Crystal	Case	Theory	Remark	Result
Si(111) with every top Si atom bearing a single H	etch step (*Si)SiF3 + HF(g) → *SiH + SiF4(g) (HF breaking the last Si-Si back bond), 1.15 nm² cell	transition-state theory on ωB97M-V//r2SCAN+rVV10 with a CCSD(T) cluster correction	r2SCAN+rVV10 missed its lab check on barriers	lg(r/s⁻¹) per free surface site at 25 °C, starting from the gas at a pressure of 1 Torr -23.2; lg(r/s⁻¹) per free surface site at 250 °C, starting from the gas at a pressure of 1 Torr -12.2; lg(r/s⁻¹) per free surface site at 600 °C, starting from the gas at a pressure of 1 Torr -6.2; base-10 logarithm of the forward rate constant in s⁻¹ at 25 °C, with the adsorbed state as the initial state -16.9; base-10 logarithm of the forward rate constant in s⁻¹ at 250 °C, with the adsorbed state as the initial state -4.8
α-cristobalite SiO₂(101) surface with a single-silanol density of 4.9 nm⁻²	reaction O-AlMe2* + H2O → O-AlMe(OH)* + CH4 (co-reactant's ligand exchange; following O-H* + AlMe3 → O-AlMe2* + CH4; the grafted Al is bonded to one O and one OH of the surface), 1.63 nm² cell	transition-state theory on HSE06-D3(BJ)//r2SCAN+rVV10	r2SCAN+rVV10 missed its lab check on barriers	log rate (base 10, s⁻¹ per free site) with the gas at 1 Torr as the initial state, at 200 °C 3.6; log rate (base 10, s⁻¹ per free site) with the gas at 1 Torr as the initial state, at 300 °C 3.3; log rate (base 10, s⁻¹ per free site) with the gas at 1 Torr as the initial state, at 400 °C 3.1; base-10 logarithm of the rate constant (s⁻¹) at 100 °C, with the adsorbed state as the initial state 2.0; base-10 logarithm of the rate constant (s⁻¹) at 200 °C, with the adsorbed state as the initial state 4.0; base-10 logarithm of the rate constant (s⁻¹) at 300 °C, with the adsorbed state as the initial state 5.2
Si(001)-2x1:Cl	reaction GeH4(g) + Cl* → GeH3* + HCl(g) (exchange with a surface group; the two bonds swap partners) at a surface Ge atom next to Si, 2.36 nm² cell	transition-state theory on RPBE//r2SCAN+rVV10	not checked against measurements	log rate (base 10, s⁻¹ per free site) with the gas at 1 Torr as the initial state, at 400 °C -14.1; log rate (base 10, s⁻¹ per free site) with the gas at 1 Torr as the initial state, at 600 °C -10.1; log rate (base 10, s⁻¹ per free site) with the gas at 1 Torr as the initial state, at 800 °C -7.6; log rate (base 10, s⁻¹ per free site) with the gas at 1 Torr as the initial state, at 1000 °C -5.8